Crystal  System  Theory  Remark  Potential energy of interaction with the atoms 1 Å apart [eV]  Potential energy of interaction with the atoms 1.1 Å apart [eV]  Potential energy of interaction with the atoms 1.2 Å apart [eV]  Potential energy of interaction with the atoms 1.3 Å apart [eV]
an isolated pair of neutral Tc and Ru atoms  lowest electronic state found, relative to the separate atoms  scalar-relativistic MP2  not checked against measurements  180.2  105.5  60.36  32.59